Calculated properties

Within transition-state theory on PBEsol, a single Cu adatom at a close-packed step of Rh(100) (remark: the same calculation in r2SCAN+rVV10 missed its lab check on barriers) is found to have an on-terrace surface-diffusion hopping rate per path at 25 °C of 6.3 s⁻¹, an on-terrace surface-diffusion hopping rate per path at 100 °C of 1500 s⁻¹, an on-terrace surface-diffusion hopping rate per path at 250 °C of 720000 s⁻¹ and an on-terrace surface-diffusion hopping rate per path at 400 °C of 2.2e+07 s⁻¹.
Within transition-state theory on PBEsol with r2SCAN+rVV10's prefactor, Cu/Cu(100), single adatom at a close-packed step with alternating Cu and Si edge atoms (remark: the same calculation in r2SCAN+rVV10 missed its lab check on barriers; the added element's arrangement is assumed) is found to have an on-terrace surface-diffusion hopping rate per path at 25 °C of 48 s⁻¹, an on-terrace surface-diffusion hopping rate per path at 100 °C of 7400 s⁻¹, an on-terrace surface-diffusion hopping rate per path at 250 °C of 2.3e+06 s⁻¹ and an on-terrace surface-diffusion hopping rate per path at 400 °C of 5.6e+07 s⁻¹.
Within transition-state theory on r2SCAN+rVV10, a single Al adatom at a B step (with a triangular microfacet), with Si in every second site of its edge, of Al(111) (remark: this method missed its lab check on barriers; the added element's arrangement is assumed; only a scale, as the barrier is under 3 kT) is found to have an on-terrace surface-diffusion hopping rate per path at 250 °C of 2.6e+11 s⁻¹ and an on-terrace surface-diffusion hopping rate per path at 400 °C of 4.8e+11 s⁻¹.
Within transition-state theory on PBEsol, a lone Ni adatom at a square-microfaceted A step on Ru(0001) (remark: the same calculation in r2SCAN+rVV10 missed its lab check on barriers) is found to have an on-terrace surface-diffusion hopping rate per path at 25 °C of 1.6e+07 s⁻¹, an on-terrace surface-diffusion hopping rate per path at 100 °C of 1.9e+08 s⁻¹, an on-terrace surface-diffusion hopping rate per path at 250 °C of 3.2e+09 s⁻¹ and an on-terrace surface-diffusion hopping rate per path at 400 °C of 1.5e+10 s⁻¹.